Computed values

## O/Co(0001) at +4% strain
the mean of r²SCAN and BEEF-vdW results
O adsorption energy at 1/4 ML coverage: -2.77 eV
differential O adsorption energy from 1/4 to 1/2 ML: -2.00 eV
ΔWF at 1/4 ML coverage: 0.60 eV
perpendicular O vibrational frequency at 1/4 ML: 463 cm⁻¹
energy change on swapping the surface and subsurface layers under oxygen: 0.00 eV atom⁻¹

## O2 on Pd(111) in the presence of 1/2 ML of O adatoms
PET-MAD (a learned potential) results
ΔE‡(O2 dissociation): 0.17 eV
adsorption energy of dissociatively adsorbed O2: -1.13 eV